Simulation summary

* LiMgAuIn [F-43m]: r²SCAN energy width ΔE of the transparent range above the lowest plasmon resonance 0.00 eV, width of the photon-energy range with indefinite permittivity 0.00 eV, chroma C* 28, L* 61, a* (redness/greenness) -7, b* color value (+ yellow, − blue) -27
* IrMgLi2Si [R3m]: PBEsol theoretical density 6.12 g cm⁻³, electronic DOS g(EF) 0.16 per eV per atom
* SnP2S6 [R3]: HSE06 calculated direct band gap 2.36 eV
* Cu2LiNaO4 [P-1]: r²SCAN E_form -1.19 eV/atom